DFT results

We ran DFT (PBEsol) on RuFe2Pd (P4/mmm) (-1.6% [100] uniaxial strain) (remark: doubtful) and found that its N(E) within ~0.4 eV of E_F is 1.268 states/eV per atom, its highest spin magnetic moment among all atomic sites is 2.819 Bohr magnetons, its strain-induced change in total energy is 0.932 meV atom⁻¹ and its uniaxial tensile stress (negative in compression) is -1.317 GPa.
When W2GeSi3 (I4_1md) (+1% [001] uniaxial strain) is calculated with DFT (PBEsol), the N(E) within ~0.4 eV of E_F is 0.165 states/eV per atom.
When HfTiSiGe (Pmma) is calculated with WC, the N(E) within ~0.4 eV of E_F is 0.557 states/eV per atom.
When Hf2ZrMoO8 (P2) is calculated with r2SCAN meta-GGA (remark: doubtful), the N(E) within ~0.4 eV of E_F is 0.219 states/eV per atom and the spin polarization near E_F is 99.83 %.
When spinel CuV2S4 (at p = 6 GPa) is calculated with r2SCAN meta-GGA, the N(E) within ~0.4 eV of E_F is 0.554 states/eV per atom, the spin polarization near E_F is 84.77 % and the highest spin magnetic moment among all atomic sites is 1.478 Bohr magnetons.
When Pt2NiCu9 (P4/mmm) is calculated with LAK (remark: doubtful), the N(E) within ~0.4 eV of E_F is 0.426 states/eV per atom.
When Ge3Si2C (Cm) (+3% shear strain between [001] and [010]) is calculated with AM05 (remark: doubtful: the cells may differ in a second way, such as a distortion that only some of them made, so their differences needn't come from the stated change), the N(E) within ~0.4 eV of E_F is 0.097 states/eV per atom.
We ran PBE+D3(BJ) on Zr2SSe3 (P-3m1) (remark: doubtful) and found that its N(E) within ~0.4 eV of E_F is 0.268 states/eV per atom.
When alpha-sodium iridate (+2.25% [100] uniaxial strain) is calculated with DFT (PBE), the N(E) within ~0.4 eV of E_F is 0.467 states/eV per atom, the spin polarization near E_F is -41.31 %, the highest spin magnetic moment among all atomic sites is 0.606 Bohr magnetons, the strain-induced change in total energy is 2.437 meV atom⁻¹ and the uniaxial tensile stress (negative in compression) is 3.323 GPa. Experimentally, unstrained Na2IrO3 (C2/m) has an ordered moment of 0.22 μB (for Ir, zigzag order, neutron diffraction).
When La3Ta2N3O4 (I-4m2) (-2.25% [110] uniaxial strain, lateral dimensions fixed) is calculated with r2SCAN meta-GGA, the N(E) within ~0.4 eV of E_F is 0.249 states/eV per atom, the strain-induced change in total energy is 7.127 meV atom⁻¹ and the uniaxial tensile stress (negative in compression) is -7.338 GPa.
We ran DFT (PBE) on Fe5ZnO8 (F-43m) (+2.4% [110] uniaxial strain) (remark: doubtful) and found that its N(E) within ~0.4 eV of E_F is 0.508 states/eV per atom and its spin polarization near E_F is -42.23 %.
We ran r2SCAN meta-GGA on CoNi3Si8 (Pm-3m) (-0.5% biaxial strain in the (001) plane) (remark: doubtful) and found that its N(E) within ~0.4 eV of E_F is 0.137 states/eV per atom.